| crystal | space group | theory | remark | result |
|---|---|---|---|---|
| HfSiN2O | Cc | SevenNet-l3i5 (machine-learned potential) | - | VRH shear modulus G 49.44 GPa; Young's modulus (Voigt–Reuss–Hill average) 133.3 GPa; Poisson's ratio νH in the Hill approximation 0.348; vL (polycrystal) 6.255 km/s; transverse elastic wave velocity in the polycrystal 3.018 km/s; elastic Debye temperature θD 406.6 K |
| BaSrZr2O6 | Pmm2 | SevenNet-0 (machine-learned potential) | without LO-TO splitting | highest phonon wavenumber at q = 0 (without LO–TO splitting) 734 cm-1 |
| Cu2O4SnZn | P-3m1, #164 | MACE-MPA-0 (machine-learned potential) | without LO-TO splitting | highest phonon wavenumber at q = 0 (without LO–TO splitting) 658 cm-1 |
| GeO4Pb3 | Cm, #8 | MACE-MPA-0 (machine-learned potential) | doubtful: it includes the strain energy of another functional's geometry | E_form -1.2 eV atom⁻¹ |